Simulation summary

Calculations on HgC4N2H4Cl2 (C2/m, No. 12) with r2SCAN+rVV10 yield an elastic stiffness C44 of 3.5 GPa, an elastic stiffness C55 of 8.7 GPa, an elastic stiffness C66 of 6.9 GPa, an elastic stiffness C15 of -6.4 GPa, an elastic stiffness C25 of -0.5 GPa and an elastic stiffness C35 of -1.7 GPa.
Calculations on Fr3PdH5 (P4/mbm, No. 127) with r²SCAN yield an E_above_hull of 0.0 meV atom⁻¹, a calculated density of 5.83 g/cc and a formation enthalpy with spin-orbit coupling of -0.286 eV/atom.
Calculations on La5Si3O (P63/mcm) with r²SCAN yield a real part of the dielectric function at 633 nm of 8.5 and an imaginary dielectric function ε_2(633 nm) of 12.
Calculations on BaMgSi (Pnma) with r²SCAN yield an elastic stiffness C11 of 94.5 GPa, an elastic stiffness C12 of 18.6 GPa, an elastic stiffness C13 of 24.0 GPa, an elastic stiffness C22 of 80.1 GPa, an elastic stiffness C23 of 33.0 GPa and an elastic stiffness C33 of 29.8 GPa.
Calculations on K3InCl4 (Cmmm, No. 65) with r2SCAN+rVV10 yield an electron effective mass for density of states calculations of 1.2 mₑ, a CB effective density of states at 300 K of 3.4e+19 per cm³, an energy difference between the first and second conduction bands of 0.59 eV, a m_h of 6.9 mₑ, a DOS effective mass m*_DOS (holes) of 13 mₑ and a valence band effective density of states N_v at 300 K of 1.1e+21 per cm³.
Calculations on MgNiAl9 (P63/mmc) with r²SCAN yield a magnitude of the Ni quadrupole coupling constant of 2.70 MHz and a highest-frequency Ni NQR line of 1.35 MHz.
With r²SCAN, we obtain for Zr2Cu2Al (Cmmm, No. 65) a zz component of the Zr electric-field-gradient tensor in its principal axis system of -2.16 ×10²¹ V/m², an asymmetry parameter of the electric field gradient at Zr of 0.58, a magnitude of the Zr quadrupole coupling constant of 9.19 MHz, a highest-frequency Zr NQR line of 2.61 MHz, a zz component of the Cu electric-field-gradient tensor in its principal axis system of 4.96 ×10²¹ V/m² and an asymmetry parameter of the electric field gradient at Cu of 0.23.
Calculations on HfZrTiAl (I-4m2) with r²SCAN yield a zz component of the Al electric-field-gradient tensor in its principal axis system of 0.91 ×10²¹ V/m², an asymmetry parameter of the electric field gradient at Al of 0.00, a magnitude of the Al quadrupole coupling constant of 3.21 MHz and a highest-frequency Al NQR line of 0.962 MHz.
With r²SCAN, we obtain for Sm3Si6N11 (P4bm, No. 100) (remark: 4f levels left out) an E_above_hull of 0.0 meV atom⁻¹ and a calculated density of 5.29 g/cc.
With r²SCAN, we obtain for the Mössbauer hyperfine parameters of 121Sb in TlBa4SbO8 (Cmmm, No. 65) a Sb isomer shift relative to InSb of 7.66 mm/s, a Mössbauer quadrupole coupling of antimony of 0.05 mm/s, a zz component of the Sb electric-field-gradient tensor in its principal axis system of -0.118 ×10²¹ V/m² and an asymmetry parameter of the electric field gradient at Sb of 0.47.
With r2SCAN+rVV10, we obtain for CsNbSe3 (Cmc21, No. 36) a mean atomic volume of 30.2 Å³/atom.
Calculations on Al5Sb3Te3 (Pmm2, No. 25) with r2SCAN+rVV10 yield an elastic stiffness C11 of 87.3 GPa, an elastic stiffness C12 of 13.2 GPa, an elastic stiffness C13 of 28.0 GPa, an elastic stiffness C22 of 86.4 GPa, an elastic stiffness C23 of 28.6 GPa and an elastic stiffness C33 of 60.8 GPa.
Calculations on Ni21SnB20 (Pm-3m, No. 221) with r²SCAN yield an elastic stiffness C11 of 369 GPa, an elastic stiffness C12 of 131 GPa and an elastic stiffness C44 of 87.3 GPa.
Calculations on Sr5(AsO4)3F (P63/m) with r²SCAN yield a bulk modulus K of 76 GPa.
Calculations on PmAsO4 (I41/amd, No. 141) with r²SCAN yield a m_e* of 0.48 mₑ.
With r²SCAN, we obtain for La8CoIrPt2 (P2/m, No. 10) an E_form of -0.58 eV/atom.